1. amorphous HfO$_{2}$ with 6.7 OH/nm², reaction O-H* + Hf(NMe2)4 → O-Hf(NMe2)3* + HNMe2 (Hf(NMe2)4 = tetrakis(dimethylamido)hafnium) at a full inhibitor layer of FC6H4NH2 (bound by FC6H4NH2 + OH* → C6H5NF* + H2O; 3.3 per nm²), less one molecule per cell,, A = 1.19 nm², P = 10 Pa: transition-state theory on rev-vdW-DF2//r2SCAN+rVV10 (remark: not checked against measurements; one patch of a glass that a learned potential made; with estimated vibrations) log10 of the net turnover frequency in s⁻¹ at 150 °C, neglecting competing reactions -3.6, log10 of the net turnover frequency in s⁻¹ at 250 °C, neglecting competing reactions -4.1, log10 of the net turnover frequency in s⁻¹ at 350 °C, neglecting competing reactions -4.4